[r²SCAN+D3(BJ)] RbSc₂Cl₇ (space group Cmmm, no. 65), under biaxial strain of +3% in the (001) plane: lowest optical phonon at the zone centre (negative if imaginary) = 41.41 cm⁻¹, mean electronic relative permittivity = 3.402, long-wavelength refractive index (mean over directions) = 1.845
[PBEsol] ScTi₂Zn₆ (space group P6/mmm, no. 191): elastic constant C33 = 135.8 GPa, elastic constant C44 = 61.73 GPa, Poisson's ratio (Hill average) = 0.247, longitudinal speed of sound in a polycrystal = 5.466 km/s, transverse speed of sound in a polycrystal = 3.168 km/s, elastic Debye temperature = 422.6 K
[PBEsol] ScTaO4 (space group C2/c), on the lattice of LuTaO4: lowest optical phonon at the zone centre (negative if imaginary) = 80.11 cm⁻¹, mean electronic relative permittivity = 5.342, long-wavelength refractive index (mean over directions) = 2.311
[r²SCAN+D3(BJ)-ATM] V2AlC MAX phase (space group P63/mmc), -1% uniaxial strain along [11-20]: density of states within about 0.2 eV of the Fermi level = 0.529 states/eV per atom, energy relative to the unstrained cell = 1.223 meV/atom, uniaxial stress, positive in tension = -3.266 GPa
[MACE-MPA-0 (machine-learned potential)] Pb₅CdS₅Se (space group P3m1, no. 156), +2% [0001] uniaxial strain: energy relative to the unstrained cell = 1.246 meV/atom, uniaxial stress, positive in tension = 0.726 GPa
[rVV10] Hf₂ZrSnSe₈ (space group P3m1, no. 156): shear modulus (Hill average) = 20.99 GPa, Young's modulus (Hill average) = 52.54 GPa, elastic constant C11 = 106.8 GPa, elastic constant C12 = 24.78 GPa, elastic constant C13 = 12.50 GPa
[r2SCAN] SrNiAuCd (space group R3m, no. 160), lattice fixed to that of SrNiAuZn: density of states within about 0.2 eV of the Fermi level = 0.371 states/eV per atom, mean Fermi velocity = 5.834 10⁵ m/s
[HISS] germanium(II) bromide (space group P2₁2₁2₁, no. 19): theoretical smallest direct gap = 2.798 eV
[HSE06] stannite Cu₂HgGeS₄, [110] axis strained by -2.25%, remaining dimensions unchanged: theoretical band gap = 1.26 eV; vs experimental value: unstrained Cu2HgGeS4 (high-temperature orthorhombic, Pmn21): band gap 1.6 eV
[PBEsol] Co4Rh (space group I4/m), +2% biaxial strain in the (001) plane: density of states within about 0.2 eV of the Fermi level = 1.287 states/eV per atom, spin polarisation near the Fermi level = -56.47 %, largest spin moment on one atom = 1.767 μB
[HSEsol] Ta₄Cr (space group I4/m, no. 87): volume = 16.5 Å³/atom
[HISS] MgIrSb (space group F4̄3m, no. 216): volume = 19.7 Å³/atom
[optB86b-vdW] Nb₄Rh (space group R3̄m, no. 166): volume = 17.1 Å³/atom
[PBEsol] Zn₂GeTe₄ (space group I4̄2m, no. 121): bulk modulus = 32 GPa
[r2SCAN] Gd₃ScC (space group Pm3̄m, no. 221): net moment = 4.81 μB/atom
[r2SCAN] GaAlS₂Se (space group Cm, no. 8), under biaxial strain of +1% in the (100) plane: lowest optical phonon at the zone centre (negative if imaginary) = 92.30 cm⁻¹, mean electronic relative permittivity = 5.231, long-wavelength refractive index (mean over directions) = 2.287
[PET-MAD-S 1.6+D3(BJ) (machine-learned potential)] WSTe (space group R3m, no. 160): volume = 21.1 Å³/atom
[PET-OMat-S (machine-learned potential)] IrCoCu2Al4 (space group Cmm2): bulk modulus = 157 GPa
[LDA] Cd4SSe3 (space group Pm), -1.6% biaxial strain in the (001) plane: energy relative to the unstrained cell = 3.512 meV/atom, mean in-plane stress, positive in tension = -1.218 GPa
[AM05] LiMg₂AlO₄ (space group I4̄2m, no. 121): volume = 11.2 Å³/atom
[mTASK] LuO2 (space group P-1): density of states within about 0.2 eV of the Fermi level = 0.463 states/eV per atom
[PET-OMAD-S (machine-learned potential)] 4H-carborundum, P = 2.5 GPa: shear modulus (Hill average) = 178.7 GPa, Young's modulus (Hill average) = 423.2 GPa, elastic constant C11 = 487.9 GPa, elastic constant C12 = 122.0 GPa, elastic constant C13 = 60.48 GPa, elastic constant C33 = 547.2 GPa; vs experimental value: SiC (4-layer polytype, P63mc) at ambient pressure: Young's modulus 440 GPa (ceramic, mixed 4H/6H, powder with 0.22 wt% O, 3.19 g/cm3); SiC (4H, P63mc) at ambient pressure: C13 52 GPa (300 K), C33 547 GPa (single crystal, Brillouin scattering); SiC (hexagonal (4H, 6H), P63mc) at ambient pressure: C11 502 GPa (single crystal, one value given for both 4H and 6H), C12 95 GPa (single crystal, one value given for both 4H and 6H); SiC (phase not stated) at ambient pressure: shear modulus 190 GPa (ceramic)
[SevenNet-l3i5 (machine-learned potential)] Au₆Cu (space group P4/mmm, no. 123): volume = 18.8 Å³/atom
[r2SCAN] Ca₂Ag₃La (space group P4/mmm, no. 123): volume = 26.0 Å³/atom